Calculated properties

tetragonal CsRbH₂Cl₄ (I422, no. 97) | PBEsol+D3(BJ) | compression modulus: 21 GPa
rhombohedral Na₂TaBiO₆ (R3, no. 146) | DFT-PBEsol | compression modulus: 129 GPa
CoNi5 (P-6m2) | PET-OMat-S (machine-learned potential) (remark: without LO-TO splitting) | highest optical phonon frequency at Γ: 294 cm^-1
rhombohedral AuSnAs (R3m, no. 160) | DFT-r2SCAN | effective mass of electrons: 0.08 m_0